Simulation summary

1. ethanethiol adsorbed on clean Ni(100), coverage 1.04 per nm², intact: rev-vdW-DF2 (remark: at best metastable, as a reacted form is lower in r2SCAN+rVV10) shortest S_ads–Ni_surf bond distance 2.14 Å